Computed values

CdTe, vacancy–H defect pair (V_Te–H_i), in its lowest form at each charge
functional: DFT-HSE06
remark: the pair may not be bound; not checked against measurements
(3+/+) transition level above the valence band: 0.09 eV
pressure dependence of the (+3/+1) level above EV, d(ET − EV)/dP: -197 meV/GPa
pressure coefficient of the energy separation from the (+3/+1) level up to the CBM: 283 meV/GPa

h-BN [#194], Si–vacancy defect pair (Si_B–V_B), at the measured lattice, charge -3, spin 1/2, about C1 symmetry, nucleus: N with 2 B at 1.41 to 1.45 Å and 1 Si at 1.71 Å, 1.71 Å from the atom with the most spin
functional: DFT-HSE06
remark: the sign means little, as η is near 1
quadrupolar coupling constant CQ for nitrogen-14: -0.42 MHz
asymmetry of the EFG tensor: 0.97

reaction Ti(CH3)2Cp2* → Ti(CH2)(CH3)Cp2* + H* on N/Ti-terminated TiN(100)
functional: optB88-vdW//rev-vdW-DF2
remark: this method puts whole depositions too far uphill
reaction energy at infinite separation of the adsorbed species: 0.86 eV

hexagonal La2O3(0001) dosed from the pristine state to 5.8 adsorbed HBr per nm², removal of one surface atom as LaBr3(g), 1.20 nm² cell
functional: r2SCAN+rVV10
remark: not checked against measurements; a rebuilt layer, which a real surface needn't reach; an upper bound
energy cost of removal at the easiest site found, with any ligands abstracted from the surface: 6.10 eV

ZnO, Ag–N defect pair (Ag_Zn–N_O), charge +2, spin 1, about Cs symmetry
functional: DD-PBE0 on HSE06 geometries
total spin population on the Ag atoms: 0.14 electrons
total spin population on the N atoms: 1.12 electrons
total spin population on the O atoms: 0.62 electrons
total spin population on the Zn atoms: 0.12 electrons

NbN [#225], in shear on (111) along [-1-12], other stresses relaxed
functional: RPBE
remark: not checked against measurements; in r2SCAN the structure is unstable, or nearly so, even before it's strained; earlier instabilities weren't tested
engineering shear strain γm corresponding to the stress maximum: 28 %

one oxygen atom on free-standing monolayer hexagonal BN with a Stone–Wales defect, the relaxed defect's two sides differ, and one is called the upper, at its deepest site
functional: HSE06-D3(BJ) on r2SCAN+rVV10 geometries
remark: bonds of the sheet break open; new bonds form within the sheet; the atom heals the defect
computed HOMO–LUMO gap at the Γ point in a periodic sheet of 72 atoms: 4.94 eV

regular C-C bond with added F in interface model 4 of SiO2 on the polar faces of 4H-SiC, 1.1 Å into the 4H-SiC from interface 1, the Si face, (0001), of 4H-SiC against SiO2
functional: DFT-r2SCAN
remark: one site in one model; the passivant doesn't stay bonded at the defect; the defect moves or rebonds away from this site; its depth differs with its charge; not checked against measurements
binding energy of F relative to a free F atom (positive if bound), charge state 0 before and after binding: 2.20 eV

β-Si3N4(10-10) (bare starting surface) after loss of 2.3 N/nm² and uptake of 3 Br per N lost, 1.32 nm² cell
functional: r2SCAN+rVV10
remark: a rebuilt layer, which a real surface needn't reach
mean net atomic charge (Bader) of added Br with 1 Si neighbours: -0.71 e
average Br–Si distance for added Br with 1 bonded Si neighbours: 2.207 Å

2H-MoS2 (P63/mmc) with As on 1.56% of the S sites (5.8×10²⁰ cm⁻³), bulk layered crystal, periodic array of neutral dopants, at the undoped r2SCAN+rVV10 lattice, no spin-orbit coupling
functional: r2SCAN on r2SCAN+rVV10 geometries
remark: the same calculation in HSE06 missed its lab check
optical effective mass m*_opt (undoped host, rigid bands, same hole concentration): 0.845 mₑ
unscreened intraband plasma energy ħω_p of the dopant-free host with the Fermi level rigidly shifted to the same hole density: 0.970 eV

amorphous In-Zn-O with In:Zn = 1:3, Zn atom (neighbours O at 2.00, 2.02 and 2.08 Å; H at 1.62 Å; nearest metal Zn at 2.68 Å; 1.62 Å from the defect) at an O vacancy with one H 3.0 Å away (charge -1; as H on metal; the missing O was bonded to 1 In and 3 Zn; the metals nearest to the vacant site are Zn at 1.4 Å, Zn at 1.5 Å, In at 2.1 Å, Zn at 2.5 Å and Zn at 3.2 Å)
functional: DFT-r2SCAN
remark: not checked against measurements; a learned potential made the glass; it may ionize in a larger cell; metals trap two of the electrons, and in HSE06 such forms are almost never as stable as charge +1; without the cell's charged background, about 0.2 eV higher per unit of positive charge; with the core hole its sign may differ
Zn 1s BE shift (initial state only) vs. mean Zn BE of the defect-free film: 0.58 eV
initial-state zinc 1s core-electron binding energy minus that of the same atom without the defect: 0.05 eV

an extra Rh atom in amorphous TiSi2O6, charge 0, mean over cells' lowest sites
functional: DFT-r2SCAN
remark: this method missed its lab check; a learned potential made the glass
nearest-neighbour distance from Rh: 2.06 Å

ZnTe [F-43m], vacancy of Zn next to a vacancy of Zn, in its lowest form at each charge
functional: DD-r2SCAN
remark: the pair may not be bound; not checked against measurements
trace of the relaxation volume tensor for q = -4, EF at the VBM: -25.1 Å3
V_rel (q = -4, EF = CBM): -92.7 Å3
min. slope of formation energy vs. (001) biaxial tensile strain across orientational variants of the defect, q = -4, EF = VBM: 68 meV/%
maximum dE_f/dε over defect orientations for biaxial tensile strain in the (001) plane, q = -4, EF at the VBM: 83 meV/%
dE_f/dε for uniaxial stress ∥ [110] (ε > 0 in tension, q = -4, EF = E_VBM, min. over orientations): 34 meV/%
formation energy change per unit tensile strain under [110] uniaxial stress, highest value over orientations, q = -4, EF at the valence band maximum: 46 meV/%

gaseous SiMe3(nPr), name: trimethyl(propyl)silane
functional: G0W0@ωB97X-D3(BJ)//ωB97X-D3(BJ)
remark: not checked against measurements
vertical ionization energy from occupied level 12 (counted from the HOMO, degenerate levels as one): 21.9 eV
vertical ionization energy from occupied level 13 (counted from the HOMO, degenerate levels as one): 23.0 eV
vertical ionization energy from occupied level 14 (counted from the HOMO, degenerate levels as one): 24.7 eV

CdSe:Al (wurtzite, P63mc) with Al_Cd on 6.25% of the Cd sublattice, 1.1×10²¹ cm⁻³, periodic array of neutral dopants, at the undoped r2SCAN+rVV10 lattice, no spin-orbit coupling
functional: LAK on r2SCAN geometries
remark: not checked against measurements
VBM energy of the doped crystal relative to the pristine VBM, after alignment at the host cores: -0.061 eV
fraction of spectral weight preserved at the valence band edge: 83 %
aluminum character of the valence band edge: 0.1 %
CBM energy of the doped crystal relative to the pristine CBM, after alignment at the host cores: -0.149 eV
spectral weight PKm(k) of the conduction band edge state: 96 %
projection of the CBM state onto Al: 4.4 %

gaseous Mg(OH)(acac), name: (acetylacetonato)(hydroxo)magnesium
functional: ωB97M-V//ωB97X-D3(BJ)
C 2p character of the vertically ionized orbital: 61 %
O 2p character of the vertically ionized orbital: 33 %
root-mean-square (RMS) radius of the orbital from which the electron is removed in vertical ionization: 1.7 Å

one B atom on defective freestanding ML 1H-WS2 (single S vacancy in the top plane)
functional: transition-state theory on rev-vdW-DF2 on r2SCAN+rVV10 geometries
remark: not checked against measurements; bonds of the sheet break open; only between two bound sites, not for getting free; rough, by a factor of ten or more; no tunnelling
base-10 log of the rate constant for penetrating the sheet in s⁻¹, from the site reached on landing from above, at 25 °C: -36.2
base-10 log of the rate constant for penetrating the sheet in s⁻¹, from the site reached on landing from above, at 400 °C: -8.8

bare monoclinic HfO2(-111), reaction InMe3 → InMe2* + Me* (dissociative adsorption), 1.31 nm² cell
functional: HSE06-D3(BJ)//r2SCAN+rVV10
remark: not checked against measurements
energy of adsorption of the unreacted species (exothermic taken as negative): -1.65 eV
relative energy of the product (non-interacting reactants taken as zero): -1.52 eV

dissociation of BH2N(C(CH3)(NCH(CH3)2))(CH(CH3)2)* into BHN(C(CH3)(NCH(CH3)2))(CH(CH3)2)* and H* on the Co(0001) surface
functional: harmonic transition-state theory on optB88-vdW//rev-vdW-DF2
remark: the same calculation in rev-vdW-DF2 missed its lab check on barriers; a lower, chelated state may have been missed
log₁₀ of the forward rate constant kf (s⁻¹) at 200 °C: 8.0
log₁₀ of the forward rate constant kf (s⁻¹) at 300 °C: 8.8
log₁₀ of the forward rate constant kf (s⁻¹) at 400 °C: 9.3

Cl loss from SiClN(C(CH3)(NCH(CH3)2))(CH(CH3)2)* to give SiN(C(CH3)(NCH(CH3)2))(CH(CH3)2)* + Cl* on CoSi2(110) (Co/Si-terminated)
functional: r2SCAN+rVV10//rev-vdW-DF2
remark: the same calculation in rev-vdW-DF2 missed its lab check; an earlier saddle may be higher; no saddle was found on the path
forward barrier on the proposed reaction coordinate, measured from the adsorbed reactant: 0.58 eV

hydroxylated anatase TiO2(001), with 4.7 terminal OH per nm², Br atom (in Br3Ti; bonded to Ti; accepting an H bond from O) of the adsorbed product of the step O-H* + TiBr4 → O-TiBr3* + HBr, coverage 0.78 per nm²
functional: HSE06 ΔSCF on r2SCAN+rVV10 geometries
remark: its lab check passed, but had no case like this; the real surface's full reconstruction is left out; the product may have lower forms
Br 3d5/2 core ionization energy (relative to the vacuum level of the surface with no adsorbate, calibrated using one experimental peak): 74.66 eV

amorphous InGaZnO_x (In/Ga/Zn molar ratio 1/2/1), Ga atom (bonded to 4 O at 1.81 to 1.92 Å), defect-free, quenched sample 5
functional: r2SCAN with semicore states
remark: such values missed their lab check; a learned potential made the glass
⁷¹Ga C_Q: -12.9 MHz

WSi2 [#139], vacancy on the Si sublattice
functional: RPBE + dilute-defect thermodynamics
remark: the same calculation in r2SCAN missed its lab check on diffusion in compounds; may not be converged with the cell's size
Arrhenius formation energy at 300 °C at exact stoichiometry: 1.72 eV
effective formation energy at 300 °C with 0.2 at.% excess Si: 2.58 eV
effective formation energy at 300 °C with 0.2 at.% excess W: 0.14 eV

amorphous InGaZnO_x (In/Ga/Zn molar ratio 5/1/6), hydroxyl's O at interstitial H (charge -1; with two electrons trapped on metals)
functional: DFT-r2SCAN
remark: such values missed their lab check; a learned potential made the glass; most sites may ionize in a larger cell; some sites aren't minima in HSE06; most sites include a lasting rearrangement of the glass; most sites are probably less stable than at charge +1
unsigned ¹⁷O QCC (C_Q), avg. of 31 sites: 5.45 MHz
smallest magnitude of C_Q = e²qQ/h for ¹⁷O among 31 sites: 2.79 MHz
max abs(C_Q) of ¹⁷O over 31 sites: 6.86 MHz
standard deviation (1σ) of the magnitude of the ¹⁷O quadrupolar coupling constant C_Q over 31 sites: 1.09 MHz
average absolute ¹⁷O quadrupole coupling constant C_Q for the 6 sites where O is bonded to 2 In and 1 Zn: 4.91 MHz
size of the quadrupole coupling C_Q of ¹⁷O, mean over the 4 sites where it's bonded to 1 In, 1 Ga and 1 Zn: 6.03 MHz